| Crystal | Space group | System | Functional | Density of states within about 0.2 eV of the Fermi energy [states/eV per atom] | Average vF [10⁵ m/s] |
|---|---|---|---|---|---|
| NbC | Cmcm | on the lattice of NbB | HSEsol | 0.432 | 6.953 |